rhombohedral Ag₂GaPdY₄ (10-10) in #166 (d_slab = 4.3 Å) was studied in HSE06, where its work function Φ equals 3.06 eV.

CaNi2Pd2Ga6 in Amm2 was studied in HISS, where its mean atomic volume equals 15.7 Å3/atom.

A S-on-Se substitution (site 2 of 4) in orthorhombic Mo₃Se₈V in #25 (6.25% S substitution) was studied in r2SCAN+D3(BJ), where its unit-cell edge length a equals 3.296 Å, its lattice parameter b equals 12.78 Å, its c-axis lattice parameter equals 5.718 Å, its average distance from the impurity site to the 3 nearest atoms equals 2.378 Å and its change in average atomic volume equals -0.878 %.

orthorhombic Mo₅TiV₆ in #65 was studied in PBEsol, where its density of states within about 0.4 eV of the Fermi energy equals 1.092 states/eV per atom, its arithmetic mean of the Voigt and Reuss shear moduli equals 40.92 GPa, its modulus of elasticity (Hill average) equals 115.7 GPa, its polycrystalline Poisson's ratio ν (Hill average) equals 0.413, its longitudinal sound velocity v_l (polycrystalline) equals 5.814 km/s and its transverse sound velocity v_t of the polycrystalline aggregate equals 2.234 km/s.

Within r2SCAN, trigonal Ru₃ScSn₂ (10-10) in #164 (d_slab = 7.8 Å) is found to have a mean NN distance of 2.648 Å, a distance between the top and bottom atomic planes of the slab of 6.595 Å and a minimum atomic pair distance r_min of 2.540 Å.

Within HSE06, a (100) surface slab of AgCa₂In (approximately 10 Å thick, {110} in cubic notation, with barium replacing the outermost calcium) is found to have a work function Φ of 2.50 eV.

Within r2SCAN, the (100) surface of AgCu2Al4 in I4mm (4.1 Å film) (remark: doubtful: the cell's symmetry or starting geometry may have kept it from a lower structure) is found to have a work function Φ of 4.25 eV.

Within HSE06, a Si-on-Pd substitution in kotulskite (palladium monotelluride) in #194 (1-in-16 replacement) is found to have a density of states within about 0.4 eV of the Fermi energy of 0.445 states/eV per atom.

Within r2SCAN, tetragonal europium orthovanadate (001) in #88 (d_slab = 5.7 Å) is found to have a γ_surf of 0.76 J/m².

Within PBEsol, tetragonal GeHgRb₂Se₄ in #121 (remark: without LO-TO splitting) is found to have a maximum zone-center phonon frequency (no LO-TO splitting) of 264 cm-1.

Within PBEsol, a neutral In vacancy defect (site 4 of 6) in rhombohedral AlAsIn₆P₆ in #160 (calculated in a cell of 42 atoms) (remark: doubtful: it relaxed to a cell whose proportions differ from the given one's by over 8%) is found to have a total magnetic moment per cell of 0.954 μ_B and a maximum site-projected spin moment of 0.255 μ_B.

A neutral Zn vacancy defect (site 2 of 3) in orthorhombic Mg₂Te₇Zn₅ in #44 (28 atoms per supercell, pure elements as reference) was studied in LDA (remark: doubtful: it includes the strain energy of another functional's geometry), where its defect formation enthalpy ΔH_f equals 2.61 eV.